Calculated properties

At the DD-RSH-CAM level, substitutional Pb on the B site in h-BN (P63/mmc) shows a nearest-neighbour Pb–N distance, charge state +1 of 1.99 angstrom, a distance of the Pb atom from the lattice site, charge +1 of 1.14 angstrom, a nearest-neighbour Pb–N distance, charge state 0 of 2.05 angstrom, a distance of the Pb atom from the lattice site, charge 0 of 0.97 angstrom, a nearest-neighbour Pb–N distance, charge state -1 of 2.12 angstrom and a distance of the Pb atom from the lattice site, charge -1 of 0.94 angstrom.